Calculated properties

According to LAK on r2SCAN geometries, an O atom (bonded to 1 In and 3 Zn; 2.88 Å from the defect) at an O vacancy (charge +2; the missing O was bonded to 1 In, 1 Ga and 1 Zn; nearest metals Zn at 2.2 Å, Ga at 2.5 Å, In at 2.7 Å, Ga at 3.2 Å and In at 3.4 Å) in amorphous InGaZnO4 cooled from the melt at 3 K/ps (remark: such values missed their lab check; a learned potential made the glass) has an oxygen-17 quadrupolar coupling C_Q of -2.40 MHz.